Computed values

* orthorhombic dicobalt carbide (Pnnm), uniaxial strain ε = -1.5% along [100]: DFT-PBEsol (remark: doubtful: the average over energy may be far from the value at the Fermi level itself, and can even change the other way) density of states within about 0.2 eV of the Fermi level 0.888 states/eV per atom
* monoclinic LiScTaCoCu₂Al₃ (Pm), (001) biaxial strain, ε = -0.8%: hybrid DFT (HSE06) density of states within about 0.2 eV of the Fermi level 0.456 states/eV per atom, energy relative to the unstrained cell 0.772 meV/atom, mean in-plane stress, positive in tension -1.208 GPa
* tetragonal Ti₂WFe₃ (P4/mmm): BEEF-vdW density of states within about 0.2 eV of the Fermi level 0.638 states/eV per atom, spin polarisation near the Fermi level 54.00 %, largest spin moment on one atom 1.196 μB
* LaPd2 (Fd-3m), on the lattice of YbPd2: DFT-PBEsol (remark: doubtful: two programs disagree under PBEsol) density of states within about 0.2 eV of the Fermi level 0.519 states/eV per atom